According to r2SCAN+rVV10, a rhombohedral NaLuS₂(0001)/cubic BAs(111)B junction has an ideal work of separation (W_sep) of 0.354 J/m² and a closest atomic contact across the interface of 2.83 Å. According to r2SCAN+rVV10, a hexagonal PtSb(101̄0)/tetragonal CuAl₂(101) junction, coincidence cell 3 has an ideal work of separation (W_sep) of 1.80 J/m², a closest atomic contact across the interface of 2.45 Å and a work function difference (PtSb minus CuAl₂) of -0.0399 eV. At the r2SCAN+rVV10 level, Pt(111) bonded to AlF₃(112̄0) shows an interfacial distance of 2.79 Å. At the r2SCAN+rVV10 with HSE06 band edges level, monolayer TiS3 on PtTe (remark: this method failed a lab check: a barrier's change between two contacts, against spectra) shows an Ec − EF at the interface of 0.353 eV and an EF − Ev at the interface of 0.762 eV. According to r2SCAN+rVV10 with HSE06 band edges, cubic SrTiO₃(100) on top of tetragonal ZnSnP₂(100), coincidence cell 2 has a VBO (SrTiO₃ relative to ZnSnP₂) of -1.94 eV and a CBO (SrTiO₃ relative to ZnSnP₂) of -0.324 eV. At the r2SCAN+rVV10 with HSE06 band edges level, tetragonal InPS₄(100) on top of cubic InAs(100) shows a VBO (InPS₄ relative to InAs) of -1.33 eV and a CBO (InPS₄ relative to InAs) of 1.85 eV. At the r2SCAN+rVV10 level, a trigonal SiTe₂(0001)/tetragonal CdSnP₂(101) junction shows a closest atomic contact across the interface of 2.46 Å and an interface dipole Δ of 0.338 eV. According to r2SCAN+rVV10 with HSE06 band edges, rhombohedral TlBiS₂(0001) on top of tetragonal Rb₂HgO₂(101), coincidence cell 3 has a VBO (TlBiS₂ relative to Rb₂HgO₂) of 1.48 eV and a CBO (TlBiS₂ relative to Rb₂HgO₂) of -1.51 eV. At the r2SCAN+rVV10 level, a cubic TiN(100)/hexagonal Ba₄Ta₂O₉(0001) junction (remark: this method failed a lab check: work of separation) shows an ideal work of separation (W_sep) of 0.269 J/m². At the r2SCAN+rVV10 with HSE06 band edges level, a trigonal Ta₂C(0001) contact to cubic Ar(111) (remark: this method failed a lab check: a barrier's change between two metals on one substrate) shows an Ec − EF at the interface of 4.34 eV and an EF − Ev at the interface of 6.07 eV. According to r2SCAN+rVV10, a hexagonal SrCuAs(101̄0)/monoclinic Ga₂O₃(100) junction has an ideal work of separation (W_sep) of 0.559 J/m², a closest atomic contact across the interface of 2.06 Å and an interface dipole Δ of -0.581 eV. At the r2SCAN+rVV10 level, F-43m NiMnSb(100) on F-43m CdTe(100) (remark: this method failed a lab check: work of separation) shows an ideal work of separation (W_sep) of 1.62 J/m². According to r2SCAN with HSE06 band edges, Ru₂Si on top of Cd₂SeTe(110) (remark: this method failed a lab check: a barrier's change between two contacts on one III–V crystal; this method failed a lab check: a barrier's change between two nitrides or other such compounds on Si or Ge) has an Ec − EF at the interface of -0.0578 eV and an EF − Ev at the interface of 1.15 eV. According to r2SCAN+rVV10, R-3m LaCuO2(11-20) on P42/mnm TiO2(100) has an ideal work of separation (W_sep) of 0.500 J/m², a closest atomic contact across the interface of 2.68 Å and an interface dipole Δ of -1.64 eV. At the r2SCAN+rVV10 level, a cubic VH₂(111)/hexagonal MoSe₂(0001) junction (remark: this method failed a lab check: work of separation) shows an ideal work of separation (W_sep) of 0.359 J/m². At the r2SCAN+rVV10 with HSE06 band edges level, a fcc Rh(110) contact to orthorhombic CaTiO₃(100) (remark: this method failed a lab check: a barrier's change between two metals on one substrate) shows an Ec − EF at the interface of 0.483 eV and an EF − Ev at the interface of 3.44 eV. According to r2SCAN, Mg on top of ZnTe(110) has an interface energy E_int of -0.233 J/m². According to HSE06+SOC, the junction between InAs₀.₇₅P₀.₀₆₂₅Sb₀.₁₈₇₅ and ZnTe on a (110) ZnTe substrate has a VBO (InAs₀.₇₅P₀.₀₆₂₅Sb₀.₁₈₇₅ relative to ZnTe) of 0.342 eV, a computed bandgap of InAs₀.₇₅P₀.₀₆₂₅Sb₀.₁₈₇₅ of 0.185 eV and a computed bandgap of ZnTe of 1.99 eV. According to r2SCAN+rVV10 with HSE06 band edges, Ag(111) bonded to AlF₃(011̄2) has an Ec − EF at the interface of 1.85 eV. According to r2SCAN+rVV10 with HSE06 band edges, PbO on Sb2Te3 has a CBO (PbO relative to Sb₂Te₃) of 2.44 eV. At the r2SCAN+rVV10 with HSE06 band edges level, the single-layer MoSSe (S side down)/Ti(0001) interface (remark: the sheet didn't stay whole; this method failed a lab check: a barrier's change between two contacts, against spectra) shows an Ec − EF at the interface of 0.757 eV and an EF − Ev at the interface of 1.19 eV. At the r2SCAN+rVV10 level, a tetragonal CuAl₂(101)/tetragonal Pd₄Se(110) junction shows an ideal work of separation (W_sep) of 4.04 J/m², a closest atomic contact across the interface of 2.41 Å and a work function difference (CuAl₂ minus Pd₄Se) of -0.0428 eV. According to r2SCAN+rVV10, a hexagonal AlB₂(101̄1)/cubic InP(110) junction (remark: this method failed a lab check: work of separation) has an ideal work of separation (W_sep) of 1.26 J/m². According to r2SCAN+rVV10, CuPd(110) bonded to CaTiO₃(001) has an interfacial distance of 1.73 Å. At the r2SCAN level, SiO₂/HfO₂ (amorphous, oxide dipole layer with Ac/Sm = 50/50) (remark: a learned potential made the glass) shows a Vt shift of -0.568 V, a Δt (thickness added to the stack) of 3.09 Å and a per-cation energy referenced to the corresponding crystalline oxide of -0.434 eV. At the r2SCAN+rVV10 level, I-42d CuInSe2(101) on Pm-3m BaSnO3(110), fit 2 shows an ideal work of separation (W_sep) of 0.748 J/m², a closest atomic contact across the interface of 2.14 Å and an interface dipole Δ of 0.384 eV. According to r2SCAN+rVV10, Fm-3m Fe3Si(110) on Pm-3m NdCd(110) has an ideal work of separation (W_sep) of 3.10 J/m², a closest atomic contact across the interface of 2.75 Å and a work function difference (Fe₃Si minus NdCd) of 1.28 eV. According to r2SCAN+rVV10 with HSE06 band edges, hexagonal LaSeF(101̄0) on top of tetragonal BaTiO₃(110), coincidence cell 3 has a VBO (LaSeF relative to BaTiO₃) of 2.10 eV and a CBO (LaSeF relative to BaTiO₃) of 1.27 eV. According to r2SCAN+rVV10, P21/c La2SiO5(010) on R-3m Ca2AsI(10-14) has an ideal work of separation (W_sep) of 0.765 J/m², a closest atomic contact across the interface of 2.13 Å and an interface dipole Δ of -0.500 eV. According to r2SCAN+rVV10, an α-Ta(110)/MoSi2-type OsAl₂(001) junction (remark: this method failed a lab check: work of separation) has an ideal work of separation (W_sep) of 3.74 J/m². According to r2SCAN+rVV10 with HSE06 band edges, MoTeS on MoSSe has a CBO (MoTeS relative to MoSSe) of -1.04 eV. At the r2SCAN+rVV10 with HSE06 band edges level, orthorhombic SrCaSi(100) on top of rock-salt MgO(100) shows a VBO (SrCaSi relative to MgO) of 4.54 eV and a CBO (SrCaSi relative to MgO) of -1.31 eV.